First-principles data

Q: What does transition-state theory on HSE06-D3(BJ)//r2SCAN+rVV10 with a CCSD(T) cluster correction give for the reaction O-SiCl3* + N2H4 → O-SiCl2(NHNH2)* + HCl (co-reactant's ligand exchange; following O-H* + SiCl4 → O-SiCl3* + HCl; the grafted Si is bonded to one O of the surface) on low-cristobalite SiO₂(101) carrying 4.9 single (Q³) SiOH groups per 100 Å² (1.63 nm² surface cell) (remark: r2SCAN+rVV10 missed its lab check on barriers; a lower path may exist; the products lie above the transition state)?
A: The log10 of the rate of crossing the barrier in s⁻¹ (from the gas at 1 Torr, per free site, 200 °C) is 2.3, the log10 of the rate of crossing the barrier in s⁻¹ (from the gas at 1 Torr, per free site, 300 °C) is 2.0, the log10 of the rate of crossing the barrier in s⁻¹ (from the gas at 1 Torr, per free site, 400 °C) is 1.9, the log10 of the rate constant of crossing the barrier in s⁻¹ (from the adsorbed state, 100 °C) is 2.1, the log10 of the rate constant of crossing the barrier in s⁻¹ (from the adsorbed state, 200 °C) is 4.2 and the log10 of the rate constant of crossing the barrier in s⁻¹ (from the adsorbed state, 300 °C) is 5.6.

Q: What does transition-state theory on HSE06-D3(BJ)//r2SCAN+rVV10 give for the ligand transfer F* + AlCl2(CH3) → Cl* + AlFCl(CH3), which hands Cl to a top Si atom (originally bonded to 3 N and 1 F) on β-Si3N4(0001) with 6.0 F and 6.0 NH per nm² (1.50 nm² cell) (remark: r2SCAN+rVV10 missed its lab check on barriers; a higher saddle may lie on the way; a lower path may exist)?
A: The log10 of the rate of crossing the barrier in s⁻¹ (from the gas at 1 Torr, per free site, 150 °C) is -7.3, the log10 of the rate of crossing the barrier in s⁻¹ (from the gas at 1 Torr, per free site, 250 °C) is -5.9, the log10 of the rate of crossing the barrier in s⁻¹ (from the gas at 1 Torr, per free site, 350 °C) is -4.9, the log10 of the rate constant of crossing the barrier in s⁻¹ (from the adsorbed state, 150 °C) is -5.7, the log10 of the rate constant of crossing the barrier in s⁻¹ (from the adsorbed state, 250 °C) is -2.3 and the log10 of the rate constant of crossing the barrier in s⁻¹ (from the adsorbed state, 350 °C) is 0.1.

Task: estimate the transition-state theory on HSE06-D3(BJ)//r2SCAN+rVV10 result for the etch step (*Ge)SiI3 + H2O(g) → *GeH + SiI3(OH)(g) (H2O breaking the last Si-Ge back bond) on Ge(111), with one H on each top Ge atom (1.25 nm² cell) (remark: r2SCAN+rVV10 missed its lab check on barriers).
Answer: log10 of the rate of crossing the barrier in s⁻¹ (from the gas at 1 Torr, per free site, 25 °C) -25.7, log10 of the rate of crossing the barrier in s⁻¹ (from the gas at 1 Torr, per free site, 250 °C) -13.7, log10 of the rate of crossing the barrier in s⁻¹ (from the gas at 1 Torr, per free site, 600 °C) -7.2, log10 of the rate constant of crossing the barrier in s⁻¹ (from the adsorbed state, 25 °C) -20.4 and log10 of the rate constant of crossing the barrier in s⁻¹ (from the adsorbed state, 250 °C) -7.3

Task: estimate the transition-state theory on rev-vdW-DF2//r2SCAN+rVV10 result for the etch step H2O2(g) → H2O (near the surface, with no covalent bond to it) + O (on the site's own Si and its neighbour Si), with the surface's Si-Si (the named bond) parted (the first reaction of H2O2 near the Si-Si chain bond of (*Si)(*SiH)2Si(OH)) on H-terminated Si(110) (one H per surface Si atom) (1.25 nm² supercell) (remark: r2SCAN+rVV10 missed its lab check on barriers; a structure isn't fully relaxed; another bond may react more easily).
Answer: log10 of the rate of crossing the barrier in s⁻¹ (from the gas at 1 Torr, per free site, 25 °C) -2.2, log10 of the rate of crossing the barrier in s⁻¹ (from the gas at 1 Torr, per free site, 250 °C) -0.2, log10 of the rate of crossing the barrier in s⁻¹ (from the gas at 1 Torr, per free site, 600 °C) 1.1, log10 of the rate constant of crossing the barrier in s⁻¹ (from the adsorbed state, 25 °C) 2.8, log10 of the rate constant of crossing the barrier in s⁻¹ (from the adsorbed state, 250 °C) 7.0 and log10 of the rate constant of crossing the barrier in s⁻¹ (from the adsorbed state, 600 °C) 9.2